First-principles data

Q: What does r2SCAN+rVV10 give for KMnThS3 (space group Cmcm)?
A: The Fermi-level DOS including spin-orbit effects is 0.21 per eV per atom.

Task: estimate the r²SCAN result for NiPtAu2 (space group R3m).
Answer: average Bader volume per Ni atom 10.9 Å³, average Bader volume per Pt atom 16.8 Å³ and average Bader volume per Au atom 17.2 Å³

Task: estimate the r2SCAN+rVV10 result for Na2CeUSe4 (space group P2/m).
Answer: cerium 5d occupation number per atom 1.8, cerium 4f occupation number per atom 1.2, occupied Ce 4f band center relative to the valence band maximum -0.55 eV, uranium 6d occupation number per atom 2.0, uranium 5f occupation number per atom 3.2 and occupied U 5f band center relative to the valence band maximum -0.30 eV

Task: estimate the r²SCAN result for Y2Ni4RhGe3 (space group P-4m2).
Answer: Vzz(Y) -1.77 ×10²¹ V/m², quadrupole asymmetry parameter for yttrium 0.58, Vzz(Rh) -1.67 ×10²¹ V/m² and quadrupole asymmetry parameter for rhodium 0.00